Computed values

Q: What does r²SCAN give for the recoil ejection of Mo from the surface of clean Mo(110) + 1.2 H/nm² (outward normal kick, Mo site with 10 Mo-Mo and 1 Mo-H bonds to the surface, 1.11 Å down from the uppermost atom, 0.84 nm² surface cell at 0 K)?
A: The ⟨d(Mo-Mo)⟩ to the surface before the kick is 2.87 Å, the Mo–H bond length to the surface before the recoil is 2.04 Å, the initial Bader charge of the Mo recoil atom is 0.07 e, the mean partial charge from Bader analysis on the hydrogen attached to it before momentum transfer is -0.44 e and the mean partial charge from Bader analysis on the molybdenum attached to it before momentum transfer is 0.02 e.